Relaxed structures from a DFT study of interstitial H in amorphous In-Si oxide (In:Si = 5:1)

They can include metastable forms and reference structures, such as a clean host or a free molecule. Learned potentials proposed many of the starting structures, and made any amorphous part.

A periodic cell (HIn50O95Si10, charge +1), relaxed in r2SCAN:
156
Lattice="12.6622 0 0 0 12.6622 0 0 0 12.6622" pbc="T T T"
Si 11.692 6.54 0.046
O 8.149 2.324 0.07
O 0.551 2.768 0.134
O 7.962 6.178 0.095
O 2.987 7.311 0.072
H 4.203 8.461 0.138
Si 11.585 2.534 0.208
O 0.084 5.321 0.159
O 4.859 9.198 0.249
O 11.268 0.932 0.267
O 9.134 8.5 0.311
O 1.684 9.867 0.258
O 1.561 12.541 0.511
O 11.58 10.676 0.624
O 9.046 11.969 0.586
O 4.959 12.076 0.559
O 5.745 2.547 0.753
In 6.989 11.441 0.83
In 4.007 3.913 0.942
O 5.576 5.366 0.954
In 3.33 10.887 1.048
O 3.133 1.976 1.063
Si 7.251 2.211 1.415
O 2.378 5.154 1.437
O 11.021 6.784 1.512
In 0.167 9.04 1.496
O 11.226 3.288 1.624
Si 2.652 6.758 1.566
In 8.866 7.112 1.834
In 10.763 12.331 1.842
O 6.99 0.689 1.919
In 0.548 4.254 1.952
In 4.761 0.879 2.066
In 1.52 0.985 2.325
O 7.711 3.37 2.441
O 1.394 7.434 2.35
O 6.842 10.076 2.383
In 5.462 8.454 2.464
O 3.887 6.978 2.649
O 3.809 9.76 2.728
In 6.321 4.947 2.918
O 7.011 6.941 2.906
O 3.088 12.337 2.866
O 4.453 4.182 2.98
O 12.353 0.272 3.067
O 9.484 1.347 3.107
In 9.82 3.404 3.244
O 1.548 2.87 3.34
O 9.478 11.53 3.324
O 9.576 5.43 3.406
O 12.05 9.021 3.373
O 12.618 5.213 3.686
In 11.454 6.873 3.656
O 9.537 7.894 3.813
O 5.09 1.718 3.905
Si 8.945 0.228 4.145
In 10.273 9.798 4.219
In 6.911 10.611 4.368
In 3.369 10.804 4.435
In 3.606 3.138 4.487
In 2.754 6.974 4.489
O 7.418 0.003 4.623
O 5.672 8.867 4.628
O 7.193 4.66 4.815
O 11.081 2.905 4.996
In 8.475 6.365 4.996
In 11.833 0.52 5.075
In 0.519 3.772 5.085
O 2.449 4.936 5.218
O 2.37 8.936 5.194
O 8.592 10.067 5.449
O 11.62 10.99 5.379
O 9.808 0.344 5.543
O 5.176 11.4 5.465
O 4.622 6.693 5.62
O 1.928 11.79 5.638
In 5.61 0.886 5.722
O 0.854 1.56 5.688
O 11.959 7.7 5.688
In 0.473 9.633 5.723
O 3.433 1.448 5.922
Si 5.636 7.915 5.931
O 4.958 3.846 6.119
Si 6.589 3.959 6.171
Si 2.087 0.628 6.274
O 7.102 2.395 6.344
O 7.189 7.502 6.297
O 10.1 5.903 6.386
Si 10.977 7.174 6.901
In 9.434 11.286 6.878
In 10.642 3.37 7.004
O 12.62 4.216 7.049
In 3.723 5.295 7.047
O 5.073 8.725 7.247
O 7.172 4.936 7.282
O 10.018 8.437 7.331
O 2.348 6.859 7.456
In 5.548 10.789 7.527
O 11.683 1.648 7.849
O 0.925 9.619 7.79
O 5.731 0.286 7.853
O 1.865 0.626 7.908
In 8.088 8.368 8.022
In 2.973 8.769 8.029
O 7.68 10.418 7.962
O 11.086 11.004 8.101
O 2.458 3.944 8.185
O 3.444 10.864 8.156
O 8.902 0.156 8.259
In 7.632 1.808 8.346
O 11.866 7.044 8.283
In 0.839 5.707 8.418
In 0.796 2.515 8.514
O 9.368 3.197 8.613
O 4.699 5.396 9.024
In 11.627 9.194 9.009
In 1.457 11.427 8.958
In 10.956 0.162 9.092
O 6.133 3.012 9.234
In 6.855 5.088 9.27
In 3.912 3.352 9.619
In 4.37 12.47 9.559
O 12.428 4.261 9.699
O 8.779 5.765 9.721
O 5.713 10.883 9.741
O 7.231 7.988 9.808
In 7.814 11.538 9.821
O 3.561 8.44 10.127
In 10.341 4.456 10.172
O 0.068 12.583 10.168
O 1.887 2.525 10.336
O 10.005 9.036 10.309
O 1.653 6.313 10.363
O 0.531 9.844 10.358
O 7.587 0.915 10.481
In 3.808 6.366 10.714
O 9.846 11.929 10.673
O 2.685 12.027 10.668
O 4.436 1.576 10.755
In 5.796 9.102 10.945
In 8.931 7.364 11.129
In 6.361 2.383 11.324
In 1.205 4.353 11.317
O 6.522 4.506 11.312
In 1.664 8.344 11.325
O 3.441 4.383 11.524
O 10.674 6.146 11.528
O 5.663 6.938 11.547
O 10.658 2.878 11.559
O 7.454 10.42 11.658
In 9.35 0.933 11.843
In 2.503 1.183 11.81
In 0.374 11.404 11.888
In 9.733 10.241 12.09
Si 6.466 5.761 12.347
O 12.498 7.922 12.385

A periodic cell (HIn50O95Si10, charge +1), relaxed in HSE06:
156
Lattice="12.6622 0 0 0 12.6622 0 0 0 12.6622" pbc="T T T"
Si 11.679 6.532 0.039
O 8.129 2.299 0.082
O 7.967 6.173 0.078
O 3.011 7.308 0.061
H 4.237 8.45 0.138
Si 11.557 2.571 0.227
O 0.524 2.787 0.155
O 0.076 5.32 0.16
O 11.227 0.973 0.283
O 9.088 8.517 0.301
O 4.885 9.185 0.253
O 1.699 9.862 0.278
O 1.559 12.555 0.461
O 11.588 10.675 0.595
O 9.049 11.966 0.591
O 4.96 12.064 0.581
O 5.737 2.529 0.751
In 6.992 11.452 0.849
In 4.009 3.913 0.928
O 5.584 5.345 0.926
O 3.134 1.978 1.04
In 3.344 10.873 1.064
Si 7.236 2.2 1.426
O 2.387 5.157 1.43
O 10.962 6.744 1.481
In 0.179 9.027 1.496
O 11.212 3.315 1.645
Si 2.676 6.758 1.552
In 8.831 7.123 1.816
In 10.778 12.318 1.813
O 6.972 0.686 1.943
In 0.553 4.26 1.948
In 4.747 0.879 2.061
In 1.528 0.998 2.27
O 1.44 7.449 2.338
O 7.695 3.36 2.446
O 6.845 10.113 2.411
In 5.479 8.479 2.486
O 3.914 6.977 2.628
O 3.837 9.779 2.749
O 3.068 12.332 2.83
In 6.321 4.954 2.895
O 6.977 6.948 2.852
O 12.413 0.177 3.007
O 4.47 4.155 2.96
O 9.514 1.342 3.128
O 1.522 2.857 3.339
In 9.802 3.404 3.258
O 11.976 8.914 3.306
O 9.573 11.519 3.343
O 9.538 5.429 3.406
In 11.379 6.815 3.619
O 12.649 5.244 3.665
O 9.48 7.871 3.818
O 5.039 1.684 3.915
Si 9.056 0.213 4.181
In 10.268 9.738 4.217
In 2.779 6.956 4.443
In 6.931 10.645 4.384
In 3.347 10.832 4.428
In 3.587 3.162 4.475
O 5.707 8.885 4.643
O 7.542 12.661 4.71
O 7.157 4.681 4.81
In 12.044 0.166 5.028
O 11.007 3.106 5.012
In 8.47 6.342 5.022
In 0.452 3.774 5.068
O 2.372 8.912 5.131
O 2.44 4.953 5.203
O 11.715 10.794 5.352
O 5.177 11.426 5.442
O 10.007 0.288 5.527
O 8.614 10.08 5.452
O 4.606 6.721 5.631
O 1.914 11.86 5.597
In 5.593 0.904 5.727
O 0.768 1.537 5.701
O 11.9 7.653 5.682
In 0.49 9.418 5.771
O 3.389 1.522 5.927
Si 5.633 7.929 5.936
O 4.932 3.875 6.104
Si 6.558 3.974 6.163
Si 2.064 0.68 6.275
O 7.178 7.499 6.31
O 7.057 2.408 6.352
O 10.042 5.926 6.433
Si 10.936 7.177 6.929
In 9.391 11.319 6.885
In 10.662 3.336 7.022
In 3.698 5.304 7.045
O 12.647 4.202 7.062
O 7.146 4.937 7.277
O 5.077 8.743 7.251
O 10.002 8.444 7.381
O 2.346 6.868 7.496
In 5.522 10.804 7.516
O 5.676 0.281 7.834
O 0.939 9.602 7.805
O 1.85 0.64 7.902
O 11.674 1.709 8.004
In 8.056 8.409 8.002
O 7.654 10.454 7.955
In 2.994 8.755 8.091
O 3.434 10.843 8.144
O 11.058 11.009 8.071
O 8.888 0.189 8.242
O 2.472 3.954 8.211
In 7.659 1.857 8.346
O 11.871 7.065 8.276
In 0.827 5.719 8.433
In 0.807 2.549 8.536
O 9.354 3.24 8.6
In 1.479 11.426 8.947
O 4.705 5.395 9.022
In 11.631 9.22 9.018
In 10.959 0.14 9.099
O 6.137 3.006 9.233
In 6.858 5.063 9.263
In 4.385 12.491 9.547
In 3.917 3.373 9.631
O 12.425 4.3 9.715
O 5.705 10.896 9.737
O 8.751 5.76 9.754
O 7.285 8.083 9.828
In 7.79 11.57 9.82
O 3.572 8.432 10.148
In 10.333 4.466 10.175
O 0.06 12.493 10.156
O 1.872 2.539 10.359
O 1.669 6.312 10.372
O 10.064 9.047 10.357
O 0.568 9.806 10.359
O 7.588 0.939 10.472
O 2.706 12.055 10.625
O 4.438 1.595 10.74
In 3.824 6.364 10.711
O 9.815 11.953 10.663
In 5.824 9.124 10.961
In 8.943 7.379 11.122
In 6.361 2.382 11.327
In 1.199 4.364 11.324
O 6.524 4.491 11.303
In 1.667 8.316 11.341
O 3.439 4.391 11.521
O 10.689 6.168 11.494
O 5.688 6.928 11.513
O 10.634 2.916 11.579
O 7.439 10.474 11.663
In 2.515 1.18 11.786
In 9.342 0.936 11.854
In 0.4 11.361 11.879
In 9.723 10.25 12.091
Si 6.477 5.752 12.327
O 12.509 7.906 12.413

A periodic cell (HIn50O95Si10, charge -1), relaxed in r2SCAN:
156
Lattice="12.6622 0 0 0 12.6622 0 0 0 12.6622" pbc="T T T"
O 0.426 2.758 0.007
Si 11.701 6.557 0.019
O 2.891 7.213 0.034
O 8.123 2.329 0.123
Si 11.466 2.485 0.129
O 0.111 5.349 0.121
O 7.939 6.169 0.054
O 1.706 9.895 0.226
O 11.109 0.908 0.308
O 9.174 8.434 0.308
O 5.144 9.371 0.336
O 4.879 12.074 0.324
O 1.258 0.031 0.533
O 11.582 10.682 0.583
O 9.012 11.789 0.704
O 5.702 2.533 0.783
In 6.923 11.201 0.774
In 3.965 3.924 0.994
O 5.563 5.36 0.954
In 3.471 10.624 1.002
O 3.058 1.981 1.07
Si 7.174 2.105 1.445
In 0.125 9.089 1.391
O 11.12 3.294 1.514
O 2.313 5.105 1.538
Si 2.529 6.73 1.542
O 11.102 6.8 1.518
O 6.883 0.545 1.789
In 8.938 7.04 1.817
In 4.681 0.839 1.95
In 0.446 4.202 1.89
In 10.79 12.252 1.899
O 1.167 7.393 2.13
In 1.49 0.908 2.401
In 5.43 8.395 2.363
O 6.799 10.068 2.464
O 7.622 3.154 2.568
O 3.702 7.009 2.674
O 3.111 12.235 2.733
O 6.998 6.995 2.817
O 3.752 9.656 2.772
In 6.451 4.934 2.857
O 4.539 4.195 2.997
O 9.496 1.26 3.09
O 12.319 0.253 3.155
In 9.803 3.365 3.199
O 9.154 5.303 3.155
O 1.456 2.842 3.262
O 12.167 9.205 3.34
O 9.566 11.444 3.425
O 12.259 5.032 3.606
In 11.896 7.06 3.604
O 5.031 1.651 3.801
O 9.739 7.799 3.753
Si 8.949 0.152 4.14
In 10.363 9.706 4.386
In 6.896 10.522 4.441
In 3.415 10.795 4.441
In 3.639 3.12 4.463
O 7.399 12.596 4.513
In 2.729 7.035 4.603
O 5.604 8.819 4.597
H 0.986 6.886 4.729
O 7.094 4.842 4.831
In 8.534 6.412 4.884
O 11.014 2.848 4.975
In 0.518 3.77 5.023
In 11.754 0.58 5.154
O 2.463 4.71 5.257
O 2.494 9.082 5.428
O 8.601 10.009 5.52
O 11.609 11.087 5.478
O 5.163 11.384 5.468
O 1.881 11.835 5.535
O 9.694 0.354 5.602
In 5.674 0.874 5.583
O 0.84 1.606 5.67
O 4.563 6.697 5.692
O 11.715 8.085 5.69
In 0.564 9.859 5.794
O 3.439 1.403 5.869
Si 5.611 7.919 5.928
O 7.22 2.492 6.135
O 4.98 3.783 6.146
Si 6.595 4.018 6.131
Si 2.067 0.646 6.231
O 7.176 7.476 6.214
O 10.123 5.985 6.291
Si 10.882 7.301 6.883
In 9.343 11.33 6.948
In 10.612 3.381 6.963
O 12.581 4.206 6.991
In 3.693 5.196 7.044
O 7.139 4.931 7.31
O 5.173 8.77 7.266
O 2.344 6.799 7.421
O 9.875 8.425 7.497
O 6.032 0.357 7.583
In 5.385 10.997 7.646
O 1.797 0.617 7.848
O 11.63 1.615 7.793
O 0.868 9.658 7.846
In 2.961 8.734 7.893
In 7.881 8.415 7.951
O 7.588 10.481 7.984
In 7.595 1.808 8.1
O 3.357 10.765 8.057
O 2.416 3.9 8.184
O 11.874 7.093 8.178
O 10.96 11.033 8.181
O 8.865 0.213 8.442
In 0.759 2.495 8.422
In 0.781 5.705 8.351
O 9.322 3.206 8.533
In 11.655 9.239 9.003
In 1.643 11.48 9.033
O 4.662 5.264 9.057
In 10.961 0.193 9.167
O 6.264 2.896 9.282
In 6.837 5.021 9.286
O 12.356 4.256 9.628
In 3.832 3.29 9.658
O 8.743 5.709 9.754
O 7.22 7.961 9.805
O 5.629 10.823 9.813
In 7.815 11.471 9.848
O 3.542 8.383 10.084
In 10.293 4.412 10.154
O 0.123 12.619 10.155
O 1.803 2.53 10.278
O 1.596 6.296 10.286
O 10.091 9.017 10.359
O 0.578 9.883 10.364
In 3.744 6.324 10.726
O 9.818 11.959 10.738
O 4.364 1.711 10.95
O 2.702 12.049 10.858
In 4.769 12.332 10.865
O 7.078 0.452 11.004
In 5.755 8.979 11.008
In 8.94 7.355 11.093
In 1.126 4.375 11.241
O 6.473 4.487 11.321
In 1.68 8.336 11.296
In 6.375 2.403 11.356
O 10.565 2.787 11.462
O 10.65 6.096 11.549
O 5.612 6.882 11.52
O 3.341 4.368 11.559
O 7.525 10.28 11.601
In 2.229 1.289 11.861
In 0.4 11.401 11.863
In 9.162 0.76 12.022
In 9.761 10.182 12.104
Si 6.443 5.752 12.342
O 12.45 7.95 12.271

A periodic cell (HIn50O95Si10, charge -1), relaxed in HSE06:
156
Lattice="12.6622 0 0 0 12.6622 0 0 0 12.6622" pbc="T T T"
O 0.39 2.788 0.016
O 7.923 6.163 0.047
Si 11.689 6.555 0.028
O 2.886 7.205 0.024
O 8.1 2.313 0.105
Si 11.435 2.524 0.144
O 0.115 5.366 0.14
O 1.721 9.897 0.246
O 11.057 0.954 0.334
O 9.169 8.419 0.305
O 5.152 9.347 0.341
O 4.875 12.052 0.336
O 1.198 0.071 0.488
O 11.585 10.68 0.556
O 9.019 11.779 0.7
O 5.683 2.519 0.765
In 6.934 11.22 0.783
O 5.554 5.34 0.938
O 3.056 1.975 1.038
In 3.949 3.923 0.99
In 3.499 10.583 1.013
Si 7.153 2.111 1.428
In 0.127 9.086 1.385
O 11.098 3.332 1.529
Si 2.538 6.735 1.533
O 11.08 6.78 1.52
O 2.316 5.115 1.552
O 6.868 0.554 1.785
In 8.927 7.024 1.816
In 4.664 0.841 1.933
In 0.434 4.223 1.903
In 10.797 12.239 1.871
O 1.205 7.426 2.147
In 1.471 0.919 2.35
In 5.469 8.409 2.357
O 7.607 3.171 2.536
O 6.816 10.084 2.463
O 3.735 7.036 2.636
O 3.08 12.24 2.695
O 6.992 6.978 2.782
O 3.817 9.687 2.802
In 6.425 4.934 2.851
O 4.541 4.149 2.985
O 12.328 0.216 3.114
O 9.489 1.271 3.109
O 1.385 2.82 3.224
In 9.784 3.361 3.203
O 9.172 5.302 3.186
O 12.106 9.166 3.288
O 9.597 11.455 3.415
O 12.308 5.079 3.629
In 11.841 7.062 3.604
O 4.996 1.6 3.805
O 9.705 7.805 3.763
Si 8.969 0.146 4.145
In 10.363 9.71 4.379
In 6.896 10.523 4.44
In 3.405 10.867 4.424
In 3.665 3.103 4.486
In 2.765 7.207 4.523
O 7.423 12.587 4.521
O 5.653 8.802 4.6
O 7.076 4.857 4.824
H 1.104 6.808 4.773
In 8.533 6.406 4.9
O 11.021 2.848 4.968
In 0.516 3.758 5.023
In 11.777 0.54 5.088
O 2.449 4.574 5.304
O 2.477 9.161 5.367
O 11.642 11.07 5.441
O 8.611 10.043 5.507
O 5.166 11.379 5.457
O 9.734 0.335 5.597
In 5.688 0.855 5.573
O 1.884 11.855 5.55
O 0.814 1.588 5.679
O 4.521 6.736 5.69
O 11.741 8.093 5.673
In 0.579 9.878 5.837
O 3.437 1.399 5.886
Si 5.609 7.922 5.941
O 7.197 2.498 6.12
Si 6.589 4.029 6.127
Si 2.06 0.661 6.245
O 4.979 3.814 6.151
O 7.165 7.469 6.248
O 10.122 6.032 6.279
Si 10.89 7.332 6.868
In 10.65 3.32 6.963
O 12.577 4.197 6.999
In 3.64 5.195 7.015
In 9.327 11.33 6.958
O 7.151 4.925 7.305
O 5.16 8.784 7.263
O 2.352 6.807 7.489
O 9.88 8.446 7.485
O 6.063 0.336 7.553
In 5.385 10.998 7.65
O 1.798 0.632 7.86
O 11.643 1.624 7.882
O 0.888 9.675 7.867
In 7.896 8.415 7.963
In 2.979 8.724 7.967
O 7.591 10.474 8.001
In 7.628 1.802 8.062
O 3.368 10.751 8.077
O 2.394 3.92 8.219
O 11.884 7.126 8.161
O 10.955 11.018 8.164
O 8.868 0.205 8.438
In 0.763 2.515 8.434
In 0.764 5.716 8.363
O 9.338 3.216 8.495
In 11.668 9.248 9.017
In 1.666 11.491 9.034
O 4.661 5.221 9.059
In 10.968 0.157 9.173
O 6.364 2.863 9.289
In 6.847 4.964 9.276
O 12.346 4.288 9.638
In 3.784 3.314 9.686
O 8.725 5.688 9.779
O 7.265 8.008 9.829
O 5.623 10.822 9.826
In 7.798 11.477 9.856
In 10.286 4.406 10.14
O 3.538 8.367 10.099
O 0.121 12.546 10.146
O 1.771 2.539 10.3
O 1.594 6.292 10.298
O 10.122 9.006 10.378
O 0.602 9.844 10.377
In 3.748 6.313 10.71
O 9.795 11.97 10.737
O 4.37 1.719 10.9
O 2.718 12.066 10.854
In 4.779 12.335 10.884
O 7.045 0.425 11.03
In 5.787 8.979 11.027
In 8.949 7.342 11.098
In 6.373 2.394 11.341
In 1.098 4.388 11.254
O 6.448 4.477 11.311
In 1.675 8.306 11.309
O 10.542 2.823 11.476
O 10.656 6.095 11.546
O 5.61 6.876 11.502
O 3.312 4.377 11.565
O 7.522 10.297 11.618
In 2.221 1.285 11.843
In 0.426 11.367 11.857
In 9.151 0.751 12.035
In 9.752 10.168 12.103
Si 6.432 5.741 12.328
O 12.447 7.945 12.295

A periodic cell (HIn50O95Si10, charge -1), relaxed in r2SCAN:
156
Lattice="12.6622 0 0 0 12.6622 0 0 0 12.6622" pbc="T T T"
O 8.145 2.269 0
O 7.959 6.164 0.036
Si 11.714 6.591 0.026
O 2.944 7.247 0.009
O 0.537 2.834 0.128
O 0.138 5.404 0.171
O 11.125 1.094 0.269
Si 11.551 2.669 0.275
O 9.168 8.452 0.299
O 5.107 9.298 0.339
O 1.728 9.901 0.276
O 4.948 12.067 0.339
O 1.206 0.067 0.504
O 11.616 10.675 0.648
O 9.087 11.914 0.601
O 5.745 2.534 0.731
In 7.034 11.333 0.77
In 3.989 3.871 0.874
O 5.572 5.328 0.873
O 3.094 1.943 1.043
In 3.527 10.622 0.999
Si 7.249 2.16 1.36
O 2.42 5.141 1.47
Si 2.708 6.748 1.523
O 11.045 6.781 1.506
In 0.235 9.063 1.533
O 6.946 0.627 1.822
O 11.33 3.296 1.783
In 8.899 7.063 1.79
In 10.816 12.373 1.813
In 4.734 0.85 1.944
In 0.59 4.3 1.958
In 5.517 8.44 2.329
In 1.514 0.931 2.366
O 7.717 3.329 2.382
O 1.481 7.449 2.356
O 6.853 10.123 2.426
O 3.961 6.934 2.592
O 3.123 12.231 2.698
In 6.323 4.938 2.819
O 7.044 6.925 2.83
O 3.796 9.64 2.772
O 4.481 4.134 2.911
O 12.334 0.283 3.136
O 9.451 1.346 3.091
O 1.573 2.858 3.322
In 9.802 3.398 3.253
O 9.552 11.539 3.315
O 9.572 5.437 3.376
O 12.081 9.026 3.391
O 0.008 5.273 3.697
In 11.445 6.884 3.66
O 5.04 1.665 3.795
O 9.539 7.926 3.772
Si 8.942 0.203 4.114
In 10.285 9.815 4.241
In 3.595 3.12 4.415
In 2.784 6.981 4.412
In 6.868 10.57 4.424
In 3.361 10.771 4.408
O 7.402 12.632 4.525
O 5.673 8.812 4.567
O 7.151 4.756 4.731
In 8.441 6.433 4.925
O 11.072 2.917 4.965
In 0.53 3.768 5.044
In 11.795 0.524 5.159
O 2.467 4.93 5.163
O 2.357 8.911 5.201
O 11.618 11.002 5.399
O 5.116 11.369 5.439
O 8.598 10.094 5.462
O 1.901 11.814 5.53
O 9.74 0.353 5.554
In 5.631 0.861 5.579
O 4.589 6.71 5.644
O 0.851 1.585 5.652
O 11.892 7.733 5.676
In 0.464 9.635 5.724
O 3.426 1.433 5.851
Si 5.604 7.947 5.923
O 4.948 3.82 6.03
O 7.175 2.478 6.126
Si 6.57 4.002 6.059
Si 2.079 0.628 6.219
O 10.041 5.938 6.335
O 7.164 7.516 6.263
Si 10.913 7.199 6.89
In 9.355 11.328 6.935
In 10.617 3.406 6.951
O 12.604 4.225 6.987
In 3.71 5.243 7.011
O 7.063 4.977 7.211
O 5.082 8.791 7.222
O 9.963 8.456 7.337
O 2.334 6.799 7.439
O 5.99 0.328 7.566
In 5.364 10.967 7.641
O 11.63 1.618 7.744
O 1.813 0.616 7.837
O 0.841 9.575 7.782
In 8.004 8.401 7.976
In 2.933 8.712 7.967
O 7.589 10.435 7.953
O 3.311 10.746 8.03
In 7.597 1.76 8.072
O 2.444 3.872 8.106
O 11.02 11.087 8.123
O 11.811 7.02 8.249
O 8.829 0.159 8.383
In 0.752 2.492 8.403
In 0.786 5.707 8.368
O 9.281 3.283 8.477
O 4.679 5.253 9.017
In 11.658 9.268 8.967
In 1.637 11.49 9.033
In 10.922 0.232 9.193
O 6.271 2.881 9.217
In 6.883 4.97 9.21
In 3.82 3.28 9.613
O 12.376 4.242 9.608
O 8.753 5.747 9.706
O 7.271 8.018 9.811
O 5.608 10.765 9.794
In 7.81 11.393 9.84
In 10.32 4.472 10.133
O 3.53 8.371 10.082
O 0.124 12.569 10.159
H 10 1.611 10.269
O 1.779 2.537 10.268
O 1.593 6.292 10.307
O 10.118 8.976 10.314
O 0.613 9.858 10.344
In 3.76 6.317 10.684
O 9.792 11.729 10.668
O 6.988 0.388 10.922
O 4.362 1.724 10.919
O 2.745 12.033 10.864
In 4.82 12.331 10.858
In 5.787 8.979 11.039
In 8.956 7.369 11.076
In 6.402 2.372 11.287
In 1.095 4.375 11.266
O 6.539 4.464 11.258
In 1.689 8.333 11.319
O 3.345 4.369 11.502
O 10.734 6.229 11.471
O 5.649 6.857 11.454
O 7.499 10.272 11.652
In 9.317 0.812 11.79
In 2.232 1.268 11.826
O 10.692 3.365 11.807
In 0.411 11.354 11.879
In 9.803 10.175 12.101
Si 6.475 5.724 12.278
O 12.522 7.987 12.414

A periodic cell (HIn50O95Si10, charge -1), relaxed in HSE06:
156
Lattice="12.6622 0 0 0 12.6622 0 0 0 12.6622" pbc="T T T"
O 8.125 2.24 0.004
O 7.958 6.167 0.018
Si 11.703 6.582 0.019
O 2.948 7.239 0
O 0.523 2.858 0.144
O 0.138 5.41 0.176
O 11.11 1.121 0.284
Si 11.54 2.695 0.283
O 9.144 8.464 0.282
O 1.742 9.902 0.296
O 5.114 9.276 0.355
O 4.949 12.053 0.351
O 1.194 0.101 0.459
O 11.626 10.676 0.614
O 9.098 11.918 0.597
O 5.739 2.521 0.732
In 7.049 11.349 0.794
In 3.993 3.879 0.871
O 5.58 5.316 0.853
O 3.1 1.952 1.029
In 3.55 10.595 1.012
Si 7.237 2.151 1.366
O 2.427 5.144 1.478
O 10.994 6.747 1.474
Si 2.717 6.75 1.515
In 0.238 9.05 1.526
O 6.932 0.625 1.843
O 11.318 3.32 1.786
In 8.869 7.074 1.768
In 10.832 12.361 1.781
In 4.723 0.849 1.938
In 0.594 4.302 1.955
In 1.529 0.942 2.319
O 1.505 7.465 2.339
In 5.534 8.456 2.35
O 7.709 3.318 2.382
O 6.861 10.15 2.445
O 3.97 6.946 2.579
O 3.11 12.231 2.667
In 6.329 4.938 2.8
O 7.019 6.925 2.789
O 3.844 9.674 2.798
O 4.498 4.117 2.899
O 12.391 0.195 3.074
O 9.483 1.347 3.111
O 1.551 2.845 3.328
In 9.795 3.405 3.257
O 12.009 8.933 3.324
O 9.63 11.536 3.323
O 9.535 5.442 3.366
In 11.379 6.833 3.622
O 0.02 5.29 3.676
O 4.996 1.638 3.8
O 9.485 7.91 3.767
Si 9.035 0.196 4.142
In 10.271 9.766 4.225
In 3.579 3.144 4.406
In 2.81 6.966 4.385
In 6.877 10.599 4.435
In 3.337 10.804 4.404
O 5.713 8.823 4.584
O 7.502 12.637 4.599
O 7.122 4.777 4.727
In 8.424 6.427 4.938
O 11.018 3.09 4.972
In 0.468 3.772 5.031
In 11.971 0.211 5.094
O 2.348 8.896 5.13
O 2.457 4.948 5.151
O 11.696 10.823 5.37
O 5.112 11.389 5.416
O 9.915 0.304 5.539
O 8.615 10.119 5.459
O 1.896 11.882 5.501
In 5.636 0.872 5.565
O 0.764 1.559 5.668
O 4.573 6.742 5.663
O 11.836 7.684 5.659
O 3.384 1.508 5.85
In 0.466 9.427 5.756
Si 5.599 7.966 5.936
O 4.925 3.853 6.014
O 7.136 2.493 6.129
Si 6.543 4.019 6.054
Si 2.061 0.68 6.221
O 7.151 7.519 6.289
O 9.968 5.975 6.362
Si 10.868 7.202 6.904
In 9.331 11.344 6.944
In 10.64 3.34 6.971
O 12.625 4.211 7
In 3.689 5.249 7.014
O 7.033 4.979 7.213
O 5.074 8.819 7.226
O 9.953 8.474 7.371
O 5.977 0.33 7.539
O 2.333 6.806 7.469
In 5.342 10.986 7.646
O 1.817 0.639 7.837
O 0.845 9.522 7.79
O 11.641 1.672 7.898
In 7.987 8.427 7.971
In 2.944 8.702 8.034
O 7.577 10.457 7.961
O 3.294 10.737 8.027
In 7.59 1.769 8.061
O 2.458 3.877 8.13
O 11.013 11.098 8.098
O 11.802 7.025 8.232
O 8.82 0.177 8.363
In 0.768 2.528 8.429
In 0.768 5.723 8.375
O 9.278 3.295 8.469
O 4.681 5.243 9.024
In 11.671 9.293 8.97
In 1.661 11.518 9.039
In 10.918 0.214 9.206
O 6.299 2.869 9.227
In 6.898 4.935 9.206
In 3.812 3.304 9.635
O 12.378 4.281 9.624
O 8.739 5.735 9.731
O 7.333 8.097 9.838
O 5.592 10.765 9.802
In 7.785 11.411 9.846
In 10.316 4.466 10.126
O 3.524 8.361 10.098
O 0.115 12.509 10.151
H 9.948 1.609 10.273
O 1.77 2.557 10.292
O 1.603 6.293 10.309
O 0.655 9.844 10.344
O 10.187 8.977 10.352
In 3.772 6.317 10.682
O 9.756 11.731 10.656
O 2.764 12.063 10.846
O 6.952 0.392 10.907
O 4.364 1.737 10.905
In 4.832 12.336 10.879
In 8.984 7.372 11.066
In 5.827 8.991 11.071
In 6.401 2.373 11.291
In 1.09 4.394 11.273
O 6.536 4.458 11.252
In 1.684 8.311 11.328
O 10.748 6.229 11.448
O 5.665 6.859 11.428
O 3.341 4.382 11.511
O 7.482 10.316 11.672
In 9.329 0.819 11.796
In 2.252 1.278 11.812
O 10.686 3.372 11.803
In 0.444 11.334 11.876
In 9.803 10.18 12.094
Si 6.481 5.724 12.261
O 12.522 7.974 12.427
